First-principles data

Crystal & System & Method & Remark & Isotropic Mo-95 hyperfine coupling of the atom with the most spin (charge state -1) [MHz] \\
\hline
Hf_Mo near the interface of monolayer MoS₂ capped with amorphous HfO₂ & 3.0 Å into the monolayer MoS2 from interface 2, at a site bonded to 6 S & HSE06+D3(BJ) & one site in one model; this method missed its lab check & 17.2 \\